At the GFN1-xTB (tight binding) level, W2MoS6 (space group Cm, No. 8) shows a MoS2–WS2 mixing energy (R3m endmembers as reference) of -22.06 meV/atom.